First-principles data

m-hafnia, Ta dopant on a Hf site next to a C dopant on an O site, charge +2, spin 1/2, on the O site with 3 Hf at a mean 2.08 Å, about C1 symmetry, nucleus: Ta with 6 O at 1.98 to 2.19 Å and 1 C at 2.05 Å, part of the defect, 2.05 Å from the atom with the most spin by DD-PBE0 on HSE06 geometries (remark: transition-metal guests' couplings missed their lab check; the orbital term is left out, and may be large; the isotropic part lacks core polarization) => ¹⁸¹Ta anisotropic hyperfine parameter b (A∥ = a + 2b) -7.25 MHz